Simulation summary

Crystal	System	Theory	Remark	Defect level (+2/0) above EV of a-Al2O3 [eV]
interstitial O near the a-Al2O3/a-SiO2 interface	0.9 Å into the amorphous Al2O3 from interface 2, bonded to 4 Al at charge +2, bonded to 4 Al at charge -2	HISS	one site in one model; the glass itself may hold the carrier; the defect moves or rebonds away from this site; an unsure charge correction; the same calculation in HSE06 missed its lab check	0.94